## arsenolamprite (As), point defect Si_{As}, 1 in every 24 substituted
PET-OMat-S (machine-learned potential) results
remark: doubtful: it includes the strain energy of another functional's geometry
substitution energy: 0.75 eV

## MgHg4Te5 (space group F222, no. 22), point defect In_{Hg} (site 1 of 2), 1 in every 12 substituted
PBE results
remark: doubtful: it includes the strain energy of another functional's geometry
substitution energy: -0.05 eV

## TaMoS4 (space group P-6m2), Nb substituting for Mo, 1 in 4
PBE+D3(BJ) results
substitution energy: -0.63 eV

## ZnZrO3 (space group R3c, no. 161), point defect Al_{Zn}, 1 in every 8 substituted
SevenNet-0+D3(BJ) (machine-learned potential) results
substitution energy: -3.13 eV

## K3SbSe4 (space group R3c), S substituting for Se (4-fold site), 1 in 16
PET-OMat-S+D3(BJ) (machine-learned potential) results
substitution energy: -0.25 eV

## cubic diamond (C), point defect B_{C}, 1 in every 32 substituted
r²SCAN+D3(BJ) results
remark: doubtful: it includes the strain energy of another functional's geometry
substitution energy: 1.13 eV

## Si2GeSn (space group R3m, no. 160), point defect C_{Ge}, 1 in every 7 substituted
PBEsol results
remark: doubtful: it includes the strain energy of another functional's geometry
substitution energy: 1.12 eV

## FeNi2 (space group I4/mmm, no. 139), point defect Ru_{Fe}, 1 in every 9 substituted
MACE-MPA-0 (machine-learned potential) results
substitution energy: 0.49 eV